Compound	Functional	H-I distance (broken bond, in the product) [Å]	H-I Mayer bond order (broken bond, in the product)	V-I distance (new bond in the product) [Å]	V-I Mayer bond order (new bond in the product)	H-O distance (new bond in the product) [Å]	H-O Mayer bond order (new bond in the product)
formation of V(OH)Cl3I from VOCl3 and HI via gas-phase addition	ωB97X-D3(BJ)	2.69	0.04	2.60	1.09	0.97	0.92